According to r2SCAN+rVV10, KBr(001) covered by Ca(001) (remark: this method failed a lab check: a work of adhesion's change between two substrates) has an ideal work of separation of 0.240 J m⁻², a work of adhesion (capped at twice the metal surface energy) of 0.236 J m⁻² and a θc of 125 deg. According to r2SCAN meta-GGA, monoclinic Ir₂La₂Si [C2/c, No. 15] has a shear elastic modulus of 30 GPa and an E-modulus of 84 GPa. According to r2SCAN+rVV10, Fm-3m Ir(111) on P-3m1 HfS2(0001) (remark: this method failed a lab check: work of separation) has an ideal work of separation of 1.11 J m⁻². At the r2SCAN+rVV10 level, R-3c Al2O3(01-12) on Fm-3m KCl(100) shows an ideal work of separation of 0.425 J m⁻², a shortest nearest-neighbor distance across the interface of 2.46 Å and an interface dipole barrier of 1.63 eV. According to r2SCAN+rVV10, Ti-ended Ti₂SC(0001) covered by Os(0001) has an ideal work of separation of 5.58 J m⁻², a work of adhesion (capped at twice the metal surface energy) of 5.58 J m⁻², a θc of 57.9 deg and a metal–substrate distance of 2.27 Å. At the r2SCAN+rVV10 with HSE06 band edges level, Pnma ScAlO₃(100) on a P4₂/nmc HfO₂(100) substrate, fit 2 shows a valence band offset of ScAlO₃ with respect to HfO₂ of -0.835 eV and a conduction band offset of ScAlO₃ with respect to HfO₂ of -0.603 eV. At the r2SCAN+rVV10 level, P6̄2m CaAgAs(101̄0) with a P3̄m1 CaMg₂Sb₂(101̄1) overlayer shows an ideal work of separation of 1.04 J m⁻², a shortest nearest-neighbor distance across the interface of 2.54 Å and an interface dipole barrier of -0.822 eV. At the r2SCAN+rVV10 level, Pm3̄m LaMg(100) with an I4/mcm Ta₂Ni(101) overlayer, fit 2 shows an ideal work of separation of 3.24 J m⁻², a shortest nearest-neighbor distance across the interface of 2.60 Å and a junction contact potential of 1.49 eV.